{"formula": "unsupported (001) nanosheet comprising 4 cationic layers of orthorhombic Pca21-Hf0.5Zr0.5O2", "case": "c as the polar axis, Hf layers alternating with Zr layers, 26 Å² surface cell with 2 H2O added to each side and 1 H⁺ removed from the positive side and placed on the negative side", "xc": "HSE06 on r2SCAN+rVV10 geometries", "remark": "not checked against measurements; sensitive to the arrangement of H", "vacuum level at the polarization's positive face minus that at its negative face [eV]": 0.49}
{"formula": "unsupported (001) nanosheet comprising 8 cationic layers of orthorhombic Pca21-HfO2", "case": "c-axis polarization, per 26 Å² cell: 1 extra OH⁻ on the positive side, 1 extra H⁺ on the negative side", "xc": "HSE06 on r2SCAN+rVV10 geometries", "remark": "not checked against measurements; sensitive to the arrangement of H", "vacuum level at the polarization's positive face minus that at its negative face [eV]": 0.41}
{"formula": "a free-standing (001) film of 6 cation layers cut from polar orthorhombic (Pca21) ZrO2", "case": "polar axis c, with 2 × (OH⁻ added on the positive face and H⁺ added on the negative face) per 27 Å² cell, faces named by its polarization as cut", "xc": "HSE06 on r2SCAN+rVV10 geometries", "remark": "not checked against measurements; the film left that phase as it relaxed, and what it became depends on the search; sensitive to the arrangement of H", "vacuum level at the polarization's positive face minus that at its negative face [eV]": 0.00}